crystal & space group & system & functional & remark & γ$_{surf}$ [J/m2] & experiment \\
\hline
CrRu2Si & Fm-3m & (110) surface, 8.3 Å film & PET-OMat-S (machine-learned potential) & not the ground state & 2.4 & - \\
alpha-lithium gallate (11$\bar{2}$0) surface & - & 5.8 Å film & GGA-PBEsol & - & 1.6 & - \\
Cu$_5$Al (100) surface & C2/m, no. 12 & 12.7 Å film & EAM (force field) & - & 1.3 & - \\
MnP-type nickel monosilicide (001) surface & Pnma, no. 62 & 11.2 Å film & WC & doubtful: it includes the strain energy of another functional's geometry & 2.1 & - \\
Rb2S3 & Cmc21 & (100) surface, 14.7 Å film & GGA-PBE & doubtful: it includes the strain energy of another functional's geometry & 0.3 & - \\
titanium dioxide(B) & - & (100) surface, 17.6 Å film & rev-vdW-DF2 & doubtful: it includes the strain energy of another functional's geometry & 0.9 & TiO2 (rutile, P42/mnm): mean surface energy = 2.2 J/m² (calorimetry) \\
Fe$_4$Co (110) surface & I4/m, no. 87 & 4.5 Å film & GGA-PBE & - & 2.6 & - \\
RbLi4La & P6/mmm & (11-20) surface, 7.8 Å film & PET-OMat-S (machine-learned potential) & - & 0.2 & - \\
ZrGaH$_3$ (001) surface & Cmcm, no. 63 & 5.5 Å film & GGA-PBEsol & doubtful: the reference from which the result counts may be unsound & 0.8 & - \\
B20 rhodium germanide (001) surface & - & 9.7 Å film & PET-OMat-S (machine-learned potential) & - & 1.1 & - \\
TiSiGe (110) surface & F222, no. 22 & 6.4 Å film & r2SCAN meta-GGA & doubtful: it includes the strain energy of another functional's geometry & 1.5 & - \\
WMoSi$_4$ (110) surface & Cmme, no. 67 & 3.9 Å film & PET-OMAD-S (machine-learned potential) & - & 2.8 & - \\
Mg$_2$Cd$_3$SeTe$_4$ (010) surface & Cm, no. 8 & 4.6 Å film & SevenNet-l3i5 (machine-learned potential) & - & 0.2 & - \\
L12 Ag3Au & Pm-3m & (111) surface, 7.0 Å film & GGA-PBE & doubtful: it includes the strain energy of another functional's geometry & 0.7 & - \\
ε-dititanium nitride (001) surface & - & 7.5 Å film & PET-OMAD-S (machine-learned potential) & - & 2.7 & - \\
SrCo2As2 & I4/mmm & (101) surface, 11.1 Å film & GGA-PBEsol & - & 1.1 & - \\